- LaMg2In2 (space group I4/mmm): r²SCAN lanthanum 5d density of states at the Fermi energy per eV per lanthanum atom 0.72, lanthanum 4f density of states at the Fermi energy per eV per lanthanum atom 0.058, indium 5s density of states at the Fermi energy per eV per indium atom 0.013, indium 5p density of states at the Fermi energy per eV per indium atom 0.29
- Ti3VIr6 (space group P2_1/m): r²SCAN heat of formation -0.8 eV atom⁻¹
- Fr3WF8 (space group I-42m): r2SCAN+U energy above the convex hull 0.0 meV/atom, density 6.85 g/cm3
- CrFe8 (space group I4/mmm): r²SCAN volume 12 Å3/atom
- Ba2CaOsN4 (space group Pmmn): r²SCAN electron band mass 2.90 m₀
- ordered Ta0.5Nb0.5Te2 (space group P-6m2): r2SCAN+rVV10 Te 5p electron count per atom (filled states) 4.2, occupied Te 5p band center relative to the Fermi level -2.78 eV
- K2MgSiO4 (space group Pca2_1): r²SCAN energy separation between the two highest valence bands 0.00 eV
- Mg3In2Sn4 (space group C2/m): r²SCAN indium 5s density of states at the Fermi energy per eV per indium atom 0.15, indium 5p density of states at the Fermi energy per eV per indium atom 0.35, tin 5s density of states at the Fermi energy per eV per tin atom 0.084, tin 5p density of states at the Fermi energy per eV per tin atom 0.44
- Tl3LaEr2Te6 (space group C2/m): r2SCAN+rVV10 volume 35 Å3/atom
- Sc8SiTe4Se3 (space group R-3m): r²SCAN Te 5p electron count per atom (filled states) 4.7, occupied Te 5p band center relative to the Fermi level -4.10 eV, Se 4p electron count per atom (filled states) 4.7, occupied Se 4p band center relative to the Fermi level -5.24 eV
- CoRh2Pt9 (space group P4/mmm): r²SCAN K_0 256 GPa
- RbBeScO3 (space group P2_1/m): r²SCAN energy separation between the two highest valence bands 0.02 eV
- Cs3Cu8Se6 (space group C2/m): r²SCAN N(E_F) 0.32 per eV per atom
- Fe3Cr2Ti(PO4)6 (space group P1): r2SCAN+U energy above the convex hull 62 meV/atom, density 3.42 g/cm3
- Sr2Rh5B4 (space group Fmmm): r²SCAN absolute value of the nuclear quadrupole coupling constant of boron 0.633 MHz, highest NQR transition frequency for B 0.337 MHz
- U(HPO3)2 (space group P-3m1): r2SCAN+rVV10 electron effective mass in the ab plane 7.2 m₀